crystal & system & theory & remark & result \\
\hline
P21/c ZrO$_{2}$ with 6.25% of the cations replaced by Si & film constrained in plane to the (001) net of the polar phase, biaxially strained by 0%, own lowest-energy orientation, alloy modeled by one Zr$_{30}$Si$_{2}$O$_{64}$ SQS & r2SCAN+rVV10 & - & monoclinic angle β 101.1 °; volume/cation 35.31 Å³; average in-plane normal stress, (σ$_{1}$ + σ$_{2}$)/2, tension positive 1.5 GPa \\
gas-phase dissociative ionization e⁻ + BuPO3H2 → nBu⁺ (rearranged) + PO(OH)2 + 2 e⁻ & parent molecule: butylphosphonic acid & B2GP-PLYP-D3(BJ)//ωB97X-D3(BJ) & not checked against measurements & thermochemical onset at 0 K 10.89 eV \\
bilayer of H-MoSTe (S-Mo-Te from the bottom) on WSe2 in AbA BcB stacking & anion positions in capital letters, lowest plane first, strained to remove the lattice mismatch & rev-vdW-DF2 in Quantum ESPRESSO on VASP's geometries & not checked against measurements; a Janus layer's step is sensitive to this code's pseudopotentials & ΔV (top vacuum − bottom vacuum) 1231.7 mV \\
gas-phase reaction Ir(C5Me5)(CO)2 + H2 → IrH(CO)2 + C5Me5H & - & transition-state theory on ωB97M-V//PBE0-D3(BJ) & not checked against measurements; the saddle lies below the separated products; oxidative addition wasn't searched & log10(k$_{obs}$/s⁻¹) under pseudo-first-order conditions, 100 Pa co-reactant, 200 °C -14.3; log10(k$_{obs}$/s⁻¹) under pseudo-first-order conditions, 100 Pa co-reactant, 300 °C -11.1; log10(k$_{obs}$/s⁻¹) under pseudo-first-order conditions, 100 Pa co-reactant, 400 °C -8.9 \\
organosilicate glass (SiCOH) with two methyl groups to three Si (modelled as Si27C18O45H54) & one Kr atom, at one cell's lowest site, centred 2.64 Å from the nearest atom of the undisturbed glass, closest contact Kr to H 2.87 Å, at rest & r2SCAN+rVV10 & the glass is a bond-switching model & maximum guest harmonic frequency in the frozen-host approximation 70 cm-1; ω$_{harm}$ of the guest (2nd highest mode, fixed host) 60 cm-1; 3rd highest harmonic frequency from the guest-only partial Hessian 40 cm-1 \\
loss of one H atom from adsorbed HCHO to the surface, forming HCO* and H*, on Si-terminated NbSi$_{2}$(10$\bar{1}$2) & - & r2SCAN+rVV10//rev-vdW-DF2 & not checked against measurements; the surface itself rearranges & reaction energy at infinite separation of the adsorbed species 0.25 eV \\
the Σ11 (113)[1-10] symmetric tilt grain boundary in fcc Ir & - & r2SCAN & not checked against measurements & work of separation 5.66 J/m^2 \\
gaseous IrO(acac)(CO) & acac: acetylacetonate & ωB97M-V//ωB97X-D3(BJ) & the singlet is spin-contaminated, so the true gap may be twice this; strong spin-orbit coupling is left out & spin-state splitting (singlet minus triplet) 27.9 kJ/mol \\
SiH(GeH$_{3}$)$_{2}$-SiH$_{3}$/F⁻ etch reaction (SiGe cluster model, Si-Si bond breaking, aqueous) & 3 extra explicit H2O, [etchant] = 1 M, associative pathway & ωB97M-V/SMD//B3LYP-D4 & this method missed its lab check; the vibrations don't confirm a saddle & free energy of the Si–F bond-forming transition state TS1 relative to the isolated reactants at 25 °C 56.2 kJ/mol \\
CHF$_{3}$ on a distorted clean cubic TaN(100) surface & 0.65 intact molecules per nm² & r2SCAN+rVV10 & the thin slab distorts; the surface is metastable, as it has a lower form & net atoms-in-molecules (Bader) charge on the adsorbate -0.04 e; ΔΦ -0.13 eV \\
low-density a-InGaZnO$_{4}$ model with ρ = 5.53 g·cm⁻³ & O atom (bonded to 2 In and 1 Ga; 3.82 Å from the defect) at an O vacancy holding two H (charge +2; as one H on metal and a hydroxyl; the missing O was bonded to 3 In and 1 Ga; nearest metals Ga at 1.9 Å, In at 2.3 Å, In at 2.4 Å, In at 2.6 Å and In at 3.5 Å) & LAK on r2SCAN geometries & such values missed their lab check; a learned potential made the glass; includes a lasting rearrangement of the glass & ¹⁷O quadrupolar coupling constant C_Q 5.63 MHz \\
Si$_{0.5}$Ge$_{0.5}$(100)-(2×1), with one H on each dimer atom & etch step (*Ge)2(*SiH)GeH + I(g) → (*Ge)2(*SiH)Ge• + HI(g) (I• taking H), surface unit cell of 1.22 nm² & r2SCAN+rVV10 & one random arrangement of the alloy; without the halogen atom's spin-orbit coupling & ΔZPE of reaction (separated reactants → separated products) -0.06 eV \\